DFT results

1. RuCpEt(CO)2 adsorbed on Ru(0001), with a quarter layer of O in hcp hollows (2×2), non-dissociative adsorption, θ = 0.99 nm⁻²: rev-vdW-DF2 (remark: at best metastable, as a reacted form is lower in r2SCAN+rVV10) shortest bond from adsorbate C to surface Ru 2.17 Å